| crystal | system | functional | remark | tantalum 4f7/2 core-electron binding energy shift (ΔCEBE) from the same level in the substrate [eV] |
|---|---|---|---|---|
| distorted, bare (100) slab of cubic TaN | surface Ta atom (bonded to 5 N, and to O of the adsorbate; 0.6 Å below the adsorbate-free surface's top heavy atom; one of 2 alike) beside intact adsorbed EtCOOH, areal coverage of 0.65 per square nanometer | RPBE ΔSCF on r2SCAN+rVV10 geometries | its lab check passed, but had no case like this; the thin slab distorts; the surface is metastable, as it has a lower form; the slab is probably too thin, so it may be 0.4 eV off; at best metastable, as a reacted form is lower | -0.16 |